Computed values

HSE06 run on near-interfacial V_O center in the Al2O3 (amorphous)/β-Ga2O3(-201) stack, 3.7 Å from interface 1 in a-Al2O3, coordinated by 3 Al (remark: one site in one model) finished: total spin magnetisation in charge state +1 = 1 Bohr magnetons, shortest Al-Al distance across the vacancy in charge state +1 = 3.40 Å, Hirshfeld spin moment of the Al atom carrying the most spin, charge state +1 = 0.41 Bohr magnetons
HSE06 run on V_O–N pair near the Al2SiO5/GaN(0001) heterointerface, a-Al2SiO5/GaN(0001) Ga-face, interface 1, 0.8 Å into the a-Al2SiO5 (remark: one site in one model) finished: total spin magnetisation in charge state +3 = 2 Bohr magnetons, nearest-neighbor distance of the N atom, to O, charge state +3 = 1.236 Å, IAO charge of the N atom, charge state +3 = -0.13 e, Hirshfeld spin moment of the N atom carrying the most spin, charge state +3 = 0.99 Bohr magnetons